Computed values

We ran rev-vdW-DF2 on the band of the Si-H stretch of SiH2 bonded to N and O (the higher in wavenumber of 2 such; one mode per cell) at the reacting site before the step O-SiH2(NEt2)* + H2O → O-SiH2(OH)* + HNEt2 (earlier: SiH2(NEt2)2 binds at O-H and loses NEt2 as HNEt2) on a-InGaZnO4 with 6.9 surface OH sites per nm² (cell covering 1.2 square nanometres) (remark: one small patch, and a learned potential made the glass) and found that its mean length of the stretching bonds is 1.496 Å. When the ligand transfer F* + SiF2Cl2 → Cl* + SiF3Cl, which hands Cl to a top Si atom (originally bonded to 3 O and 1 F) on alpha-cristobalite SiO2 (101) surface bearing 4.9 F per square nanometre (simulation cell with a 1.63 nm² cross-section parallel to the surface) is calculated with r²SCAN+rVV10, the zero-point correction to the activation barrier (from the adsorbed state) is -0.01 eV, the zero-point correction to the transition-state energy (relative to the separated reactants) is 0.00 eV, the zero-point correction to the adsorption energy before reaction is 0.01 eV and the zero-point correction to the reaction energy (from the separated reactants to the separated products) is 0.00 eV. We ran r2SCAN on single hydrogen atom at an oxygen vacancy site in amorphous In-Ga-Mg oxide, cation ratio In:Ga:Mg = 1:1:1 (q = +1, H–In = 1.80 and 2.40 Å, nearest O at 2.81 Å from H) (remark: a learned potential made the glass; this method's wavenumbers just missed their lab check) and found that its highest harmonic wavenumber of H is 1498 cm-1 and its Bader charge of H is -0.46 e. We ran r²SCAN+rVV10 on an S vacancy near the interface of amorphous SiO2 on one-layer MoS2 (1.5 Å into the 2D MoS2 monolayer from interface 1, 3 Mo nearest neighbours) (remark: one site in one model; one charge is only metastable; a nearby site is lower; a lower state of another sort isn't counted; includes a wider rearrangement of the stack; not converged with the cell's size; a broken-symmetry spin state; the same calculation in HSE06 missed its lab check) and found that its transition level above valence band of monolayer MoS2 (-1/-2) is 2.09 eV. When near-interfacial nitrogen vacancy in the Si3N4/GaN(1-100) system (a-Si3N4 side, 5.2 Å from interface 2, site with 3 Si nearest neighbors) is calculated with r2SCAN (remark: one site in one model; its rebonding leaves an atom further out short of a bond; the same calculation in HSE06 missed its lab check), the effective correlation energy U (charge +2) is -0.52 eV and the effective correlation energy U (charge +1) is 1.77 eV. When a W atom (bonded to 1 H at 1.69 Å and 5 Se at 2.51 to 2.54 Å; bonded to the added H; 3.1 Å into the monolayer WSe2 from the other interface) at a Se vacancy with added 2 H (charge 0; 2.0 Å into the monolayer WSe2 from the interface) in a stack of amorphous HfO2 on single-layer WSe2 is calculated with r²SCAN ΔSCF on HSE06+D3(BJ) geometries (remark: atoms' shifts narrowly missed their lab check; one small model of the interface), the core-level W 4f binding-energy shift (relative to the mean line inside the monolayer WSe2 without the defect) is -0.29 eV. When Rh on Sn's site in rutile SnO2 (P42/mnm) (in its lowest form at each charge) is calculated with r2SCAN (remark: not checked against measurements), the relaxation volume (charge +1, Fermi level at the valence band top) is -5.4 Å³ and the relaxation volume (charge +1, Fermi level at the conduction band bottom) is 3.2 Å³. When substitutional silver on the cadmium site (Ag_Cd) in zinc-blende CdTe (#216) (M_tot = 1 μ_B at q = 0, M_tot = 0 μ_B at q = -1) is calculated with r2SCAN (remark: depends on the cell's size), the mass-weighted displacement ΔQ between the charge states (0/-1) is 1.59 amu^½ Å and the largest displacement of an atom between the charge states (0/-1) is 0.04 Å. We ran r²SCAN-D4/SMD//B3LYP-D4 on the aqueous reaction of H3PO4 with [In(OH)3-NH2]⁻, a cluster representing InN in base, to break the In-N bond (with 3 extra explicit water molecules and 1 M etchant, route where the new group first attaches to the metal) (remark: this method missed its lab check; the metal has fewer neighbors than in many solids, so may react far more easily than its film; the metal may hold too few waters; ωB97M-V's barriers on metals are below measured ones) and found that its Gibbs energy barrier at 25 °C (largest rise from the reactants or any minimum reached first, even off the path) is 52.6 kJ/mol. When a parallel GaSe-type InS/ZrSe2 heterobilayer (InS on top) in AbC/BccB stacking (stacking written from the bottom layer up, anion sites capitalized, lattice mismatch fully accommodated by strain) is calculated with r²SCAN+rVV10 (remark: not checked against measurements), the energy relative to AbC AbbA stacking is 13.57 meV per unit cell, the interlayer spacing between the facing atomic planes is 3.155 Å, the electrostatic potential step (vacuum above minus below) is -38.5 mV, the interlayer shear mode of rigid layers is 12.1 cm-1, the interlayer breathing mode of rigid layers is 28.5 cm-1 and the electron transfer from the lower layer to the upper is 0.97 ×10¹² cm⁻². When the reaction of WH3Cl2 with H2 to form WH4Cl and HCl in the gas phase is calculated with collision-limit rate theory on ωB97M-V//ωB97X-D3(BJ) (remark: this method missed its lab check on rates; no saddle was found, and the real rate may be far lower; a second search found a slower path, over a saddle; strong spin-orbit coupling is left out), the log10 of an upper bound on the rate constant in cm³ molecule⁻¹ s⁻¹ (100 °C, high-pressure limit) is -27.1, the log10 of an upper bound on the rate constant in cm³ molecule⁻¹ s⁻¹ (200 °C, high-pressure limit) is -23.0, the log10 of an upper bound on the rate constant in cm³ molecule⁻¹ s⁻¹ (300 °C, high-pressure limit) is -20.3 and the log10 of an upper bound on the rate constant in cm³ molecule⁻¹ s⁻¹ (400 °C, high-pressure limit) is -18.4. We ran r2SCAN on substitutional iridium on the zirconium site (Ir_Zr) in monoclinic ZrO2 (M_tot = 1 μ_B at q = -4, M_tot = 0 μ_B at q = -5) (remark: it has rearranged away from the named sites; one charge is never the lowest (negative U); such barriers missed their lab check, and real ones can be far lower) and found that its classical capture barrier from the configuration-coordinate curves (electron capture at charge -4) is 0.03 eV and its Marcus capture barrier (electron capture at charge -4) is 0.03 eV. We ran r²SCAN on r²SCAN+rVV10 geometries on a free-standing Hf0.5Zr0.5O2 slab (parent phase: tetragonal P42/nmc, orientation: (101), cation layers: 6) (indexed on a 3.6 × 3.6 × 5.2 Å cell, Hf and Zr in alternate planes, with 2 H2O taken up on each face, doped with 1 Ti for Hf per 45 Å² cell, dopants in the second cation layer at the face with the higher vacuum level before doping) (remark: the same calculation in r2SCAN+rVV10 missed its lab check; the doped film is only metastable with the dopants in the middle) and found that its segregation energy from the film's middle (negative if favorable) is -0.184 eV per Ti. We ran r²SCAN on r²SCAN+rVV10 geometries on a surface O atom (bonded to 2 Ti, and to Al of the adsorbate; level with the adsorbate-free surface's top heavy atom) beside intact adsorbed AlMe2Cl on bare anatase TiO2(101) (coverage 0.86 per nm²) and found that its Bader charge of O (ground state) is -1.32 e and its Bader charge of O (with the core hole, counting its charge) is -0.83 e. We ran PBEsol on the polar Pca2₁ phase of HfO2 with 6.25 cat.% Ca and compensating vacancies on 3.12% of O sites ((111) film with εxx = εyy = -2% in the film plane, one Hf30Ca2O62 SQS supercell, homogeneous reversal via space group Pbcm, O atoms traversing the cation planes) (remark: not checked against measurements) and found that its switching barrier is 140.6 meV per formula unit, its energy of the reversed state relative to the start, with the dopants left in place is 1.3 meV per formula unit and its spontaneous polarization (half the charge switched along c) is 63.7 μC/cm². When C on O's site next to Cl on O's site in α-Al2O3 (R-3c) (charge 0, spin 1/2, about C1 symmetry, nucleus: O with 4 Al at 1.86 to 1.96 Å, 2.69 Å from the atom with the most spin) is calculated with r²SCAN on HSE06 geometries (remark: in a test radical the isotropic part was over 25% off the all-electron value), the isotropic ¹⁷O hyperfine coupling a is -34.1 MHz and the axial ¹⁷O hyperfine coupling b (A∥ = a + 2b) is -6.06 MHz.